First-principles data

amorphous SiO$_2$ film on amorphous InGaZnO$_4$, In atom (bonded to 5 O at 2.01 to 2.15 Å; 4.8 Å into the amorphous InGaZnO4 from the interface) in a stack | DFT-HSE06 (remark: one small model of the interface) | indium partial atomic charge (IAO scheme, ground state) 1.16 e
amorphous Al$_2$O$_3$ film on amorphous InGaZnO$_4$, In atom (bonded to 6 O at 2.09 to 2.37 Å; 4.6 Å into the amorphous InGaZnO4 from the interface) in a stack | DFT-HSE06 (remark: one small model of the interface) | indium partial atomic charge (IAO scheme, ground state) 1.19 e